compound & symmetry & case & method & remark & electron effective mass [mₑ] & expt. \\
\hline
MnNiF4 & Cmmm & - & RPBE & doubtful & 2.52 & - \\
LiNbO3-type lithium tantalate & - & - & GGA-PBEsol & - & 0.98 & - \\
LiLaMo₂O₈ & I4̄, no. 82 & external pressure of 2 GPa & GGA-PBE & doubtful & 3.76 & - \\
Ti₃N₂O₃ & Cm, no. 8 & under biaxial strain of +1% in the (010) plane & GGA-PBE & - & 0.88 & - \\
wurtzite cadmium sulfide & - & - & WC & - & 0.11 & electron mass = 0.21 m_e (hexagonal) \\
Mg₃Al₂O₆ & R3m, no. 160 & under biaxial strain of +0.8% in the (0001) plane & PBE+D3 & - & 0.35 & - \\
BaCaHfTiO6 & I-4 & at 5 GPa & DFT-LDA & - & 1.92 & - \\
NaP₂BiSe₆ & P2₁, no. 4 & under biaxial strain of -1% in the (001) plane & GGA-PBE & doubtful: the k-points may have missed a band edge, or a crossing of bands & 0.90 & - \\
Pb₃HfZrTiO₉ & P3m1, no. 156 & (0001) in-plane biaxial strain of +2%, no out-of-plane cell relaxation & revPBE & - & 0.54 & - \\
SnSi₄Ge₅ & Cm, no. 8 & - & GGA-PBEsol & doubtful: the gap is so narrow that the bands may be inverted & 0.24 & - \\
zirconium tetrachloride & P2/c, no. 13 & external pressure of 6 GPa & PBE+D3(BJ) & - & 1.20 & - \\
fluorite cadmium fluoride & - & -1.5% [110] uniaxial strain & r²SCAN & - & 0.39 & unstrained CdF2 (Fm-3m): electron mass = 0.4 m_e \\
Bi₃AlO₆ & Imm2, no. 44 & - & r²SCAN+D3(BJ)-ATM & - & 0.77 & - \\
Tl₂SnPbI₆ & P4/m, no. 83 & - & GGA-PBEsol & - & 0.16 & - \\
In₂SeS & P6̄m2, no. 187 & - & PBE+D3(BJ) & doubtful: the differences between the cells may be largely numerical noise or rounding & 0.10 & - \\
WMoO₆ & P2₁/m, no. 11 & -1.6% [010] uniaxial strain & rev-vdW-DF2 & - & 0.57 & - \\
eskolaite (chromia) & - & - & GGA-PBEsol & - & 1.85 & - \\
BeCdZnTe₃ & P3m1, no. 156 & - & RPBE+D3 & - & 0.11 & - \\
PtGeO₂ & P4mm, no. 99 & - & rev-vdW-DF2 & doubtful & 0.39 & - \\
YPaO₄ & I4₁/amd, no. 141 & under biaxial strain of +3% in the (001) plane & r²SCAN+D3(BJ) & - & 2.31 & - \\
PZT 50/50 & P4mm, no. 99 & under biaxial strain of +2.4% in the (001) plane & GGA-PBE & doubtful & 0.90 & - \\
Ag₂GaAlO₄ & C2/m, no. 12 & same cell size and shape as Na₂GaAlO₄ & GGA-PBEsol & - & 0.25 & - \\
B₂AlP₂Sb & P3m1, no. 156 & - & revPBE & - & 0.36 & - \\
Cs₂TaNbO₆ & Pmm2, no. 25 & under biaxial strain of -3.6% in the (001) plane & WC & - & 0.51 & - \\
CaLa₂TiO₆ & P2₁/c, no. 14 & -0.75% [010] uniaxial strain & DFT-LDA & - & 1.50 & - \\
cubic barium titanate & Pm3̄m, no. 221 & under biaxial strain of +1.2% in the (001) plane & GGA-PBEsol & - & 0.58 & BaTiO3 (P4mm): electron mass = 6.5 m_e (n-type) \\
K₂CaC₂O₆ & R3̄m, no. 166 & +4.5% [11̄00] uniaxial strain & GLLB-SC & - & 1.60 & - \\
Cd₂SSe & P3m1, no. 156 & - & DFT-LDA & - & 0.05 & - \\
BaPbZr₂O₆ & P4/mmm, no. 123 & (001) in-plane biaxial strain of +1%, no out-of-plane cell relaxation & LAK & - & 0.88 & - \\
tin monoxide & Pmn2₁, no. 31 & under biaxial strain of -3% in the (010) plane & r²SCAN+rVV10 & - & 0.31 & - \\
KNaSbNbO₆ & F4̄3m, no. 216 & (110) in-plane biaxial strain of +3%, no out-of-plane cell relaxation & mBJ & doubtful & 0.33 & - \\
MgZnSe₂ & Pmc2₁, no. 26 & - & DFT-LDA & - & 0.14 & - \\